Simulation summary

Compound & Space group & Case & lab value & Theory & Remark & Result \\
\hline
VNbO4 & C2/c & Pb substituting for V, 1 in 4 & - & DFT-r2SCAN & - & net spin moment of the cell 5 μB; largest spin moment on one atom 1.561 μB \\
FeIr3 & Pm-3m & Pt substituting for Ir, 16.7% Pt & - & DFT-PBEsol & - & lattice constant a 3.791 Å; mean distance from the doped site to its 12 nearest neighbours 2.680 Å; change in volume per atom 3.603 % \\
MgY$_2$Ag(1 1 0) & P4/mmm & 13.0 Å film & - & DFT-PBEsol & - & density of states within about 0.2 eV of the Fermi level 1.137 states/eV per atom \\
ordered CdS$_{0.5}$Se$_{0.125}$Te$_{0.375}$ & P1 & neutral cadmium vacancy (site 3 of 8), 32-atom cell & - & mBEEF & doubtful: the moment doesn't fit the electron count, so bands are partly filled on this k-mesh & net spin moment of the cell 0.667 μB; largest spin moment on one atom 0.187 μB \\
PdSnSe4 & C2/m & sheet, 2 layers & - & DFT-r2SCAN & - & electron affinity 5.11 eV \\
CoIn4 & Pm-3m & - & - & PET-OMat-S (machine-learned potential) & - & energy of formation 0.05 eV/atom \\
LiCrSe$_2$(11$\bar{2}$0) & R$\bar{3}$m & 11.0 Å film & - & DFT-r2SCAN & - & electron affinity 4.82 eV \\
ZnCrAlS$_4$ & Imma & gallium at the aluminum position, 1 in 4 & - & DFT-r2SCAN & - & lattice constant a 7.082 Å; lattice constant b 7.088 Å; lattice constant c 10.03 Å; mean distance from the doped site to its 6 nearest neighbours 2.443 Å; change in volume per atom 0.477 % \\
Rb$_2$AgCrCl$_6$ & R$\bar{3}$ & bromine at the chlorine position, 1 in 18 & - & r2SCANh & - & calculated widest gap near the Fermi level 2.451 eV; calculated gap between filled and empty levels 2.451 eV; net spin moment of the cell 9 μB; largest spin moment on one atom 2.884 μB \\
SnMoTe4 & P-6m2 & neutral H interstitial, 24-atom cell, from the pure elements & - & MS-PBEl & doubtful: it includes the strain energy of another functional's geometry & defect formation energy 0.81 eV \\
Al$_6$C$_3$N$_2$ & R$\bar{3}$m & manganese at the aluminum position (next to 1 C and 3 N), 1 in 24 & - & DFT-r2SCAN & - & substitution energy 2.04 eV \\
CuZn$_2$Al(1 0 0) & Pmmn & 6.4 Å film & - & DFT-r2SCAN & - & density of states within about 0.2 eV of the Fermi level 0.295 states/eV per atom \\
ordered Cd$_{0.8}$Zn$_{0.2}$Se$_{0.2}$Te$_{0.8}$(11$\bar{2}$0) & R3m & 8.9 Å film & - & vdW-DF3-opt2 & - & ionization energy 5.50 eV \\
ordered CaHf$_{0.5}$Zr$_{0.5}$Sb$_2$ & P2/m & neutral antimony on the hafnium site, 32-atom cell, from the pure elements & - & BLYP & doubtful: it includes the strain energy of another functional's geometry & defect formation energy 2.49 eV \\
Rh$_2$NiGe(1 1 0) & Fm$\bar{3}$m & 8.3 Å film & - & SOGGA & - & density of states within about 0.2 eV of the Fermi level 1.189 states/eV per atom; spin polarisation near the Fermi level -45.74 %; largest spin moment on one atom 0.685 μB \\
TaNb$_2$Ge$_2$ & P4/mbm & - & - & rev-vdW-DF2 & doubtful: it includes the strain energy of another functional's geometry & energy of formation -0.31 eV/atom \\
Y$_2$HfN$_3$ & P$\bar{3}$m1 & - & - & DFT-HSE06 & - & density of states within about 0.2 eV of the Fermi level 0.158 states/eV per atom \\
RhZnSn & F$\bar{4}$3m & - & - & DFT-r2SCAN & - & lattice constant a 6.077 Å; density 8.496 g/cm³; mean distance to the nearest neighbour 2.631 Å; shortest distance between two atoms 2.631 Å \\
NiAuIn$_4$(1 0 1) & P4/mmm & 14.6 Å film & - & BEEF-vdW & - & calculated band gap 0.00 eV \\
TiPt$_3$S$_3$Se$_5$ & Cm & - & - & r2SCAN+D3(BJ) & - & calculated band gap 0.23 eV \\
MnCo$_5$(1 0 1) & P4/mmm & 4.7 Å film & - & DFT-r2SCAN & - & net moment 2.20 μB/atom \\
Ra$_4$TeSH$_4$ & Cmmm & - & - & DFT-HSE06 & - & shear modulus (Hill average) 13.23 GPa; Young's modulus (Hill average) 34.78 GPa; energy of mixing from Ra2TeH2 and Ra2SH2 in the I4/mmm structure 24.23 meV/atom; Poisson's ratio (Hill average) 0.315; longitudinal speed of sound in a polycrystal 2.746 km/s; transverse speed of sound in a polycrystal 1.428 km/s \\
WCr$_4$Ga & F$\bar{4}$3m & - & - & DFT (LDA) & - & density of states within about 0.4 eV of the Fermi level 0.749 states/eV per atom \\
Mg$_6$VZnO$_8$ & P4/mmm & neutral oxygen vacancy (next to 5 Mg and 1 V), 32-atom cell, from the pure elements & - & DFT-r2SCAN & - & defect formation energy 6.88 eV \\
Mg2PdBi & P4/mmm & neutral Pd vacancy, 32-atom cell & - & r2SCAN+SOC & - & density of states within about 0.4 eV of the Fermi level 0.343 states/eV per atom \\
CrFe$_2$Ni$_5$ & I4/mmm & - & - & DFT-PBEsol & doubtful & density of states within about 0.4 eV of the Fermi level 0.985 states/eV per atom; spin polarisation near the Fermi level -54.75 %; largest spin moment on one atom 2.572 μB \\
α-AgGaO2 & R-3m & Ti substituting for Ag, 1 in 7 & undoped AgGaO2 (α, R-3m): band gap = 2.4 eV & DFT-HSE06 & doubtful: the moment doesn't fit the electron count, so bands are partly filled on this k-mesh & calculated widest gap near the Fermi level 1.301 eV; calculated gap between filled and empty levels 0.000 eV; net spin moment of the cell 2.75 μB; largest spin moment on one atom 1.617 μB \\
U2Co2Al & P4/mbm & (100) surface, 7.0 Å film & - & DFT-PBEsol & - & density of states within about 0.2 eV of the Fermi level 2.080 states/eV per atom; spin polarisation near the Fermi level 48.46 %; largest spin moment on one atom 1.775 μB \\
AgCu$_4$ & C2/m & manganese at the copper position, 1 in 24 & - & DFT-HSE06 & - & density of states within about 0.4 eV of the Fermi level 0.222 states/eV per atom; spin polarisation near the Fermi level -5.73 %; net spin moment of the cell 4.553 μB; largest spin moment on one atom 4.384 μB \\
YBr3 & R-3 & sheet, 1 layer & - & rVV10 & - & cleavage energy 0.22 J/m2 \\
SrLaCu2As2 & P-3m1 & Ta substituting for Sr, 1 in 4 & - & r2SCAN+SOC & - & density of states within about 0.4 eV of the Fermi level 0.463 states/eV per atom \\
Ba₆SbAsCl₂Br₄ & I4/mmm & - & - & PET-MAD-S 1.6 (machine-learned potential) & - & volume 41.9 Å³/atom \\